First-principles data

formula; symmetry; system; theory; remark; result
InBa₂O₃Br; P4/nmm, No. 129; (001) plane strained biaxially by +2%; r2SCAN; -; total (electronic + ionic) dielectric constant 28.2
ZnAu₂Sc₂Mg₃; P4̄m2, No. 115; -; HSE06; -; formation energy from the elements -0.50 eV/atom
CaCl₂; Fm3̄m, No. 225; -; PBEsol; -; highest zone-center phonon frequency of the computed cell 227.0 cm-1
Zn₂Pt₂IrNiTa₂; C222, No. 21; -; r2SCAN-L; -; DOS near E_F (about ±0.4 eV) 0.524 states/eV per atom
V₄SiTe₈; F4̄3m, No. 216; -; r2SCAN; "doubtful; without LO-TO splitting"; top zone-centre optical mode 294 cm-1
VW₂Si₂; P4/mbm, No. 127; -; r2SCAN; -; DOS near E_F (about ±0.2 eV) 0.739 states/eV per atom
B2 InPd; -; uniaxial strain ε = -1.6% along [110]; SevenNet-l3i5 (machine-learned potential); -; lowest zone-center optical phonon frequency (negative if imaginary) 121.0 cm-1
Zn₄SeS₃Cl₄; P1, No. 1; -; PBEsol; -; electron effective mass 0.48 m_0
CoCuAl2; P4/mmm; -; WC; -; "DOS near E_F (about ±0.2 eV) 0.525 states/eV per atom; Fermi velocity averaged over the Fermi surface 4.750 10⁵ m/s"
Tl₂FBr; R3̄m, No. 166; -; SevenNet-l3i5 (machine-learned potential); -; lowest zone-center optical phonon frequency (negative if imaginary) 25.87 cm-1
Ta3Ga; Pm-3n; -; HSE06; -; volume 17.2 A^3/atom
MoNbAl2; P4/mmm; -; PBEsol; -; volume 15.7 A^3/atom
VNbC; P2₁/m, No. 11; -; HSE06; -; formation energy from the elements -0.58 eV/atom
Ag₂CuPd₃; P3̄m1, No. 164; -; PBEsol; -; "polycrystalline longitudinal elastic wave velocity v_l 4.279 km/s; polycrystalline transverse sound velocity 1.700 km/s; elastic Debye temperature θ_D 233.5 K"
Ga₂Se₂Te; I4₁md, No. 109; uniaxial strain ε = +1% along [001]; LDA; -; calculated bandgap 1.50 eV
CuCs₅Sb₂; R3̄m, No. 166; -; HSE06; -; calculated bandgap 1.39 eV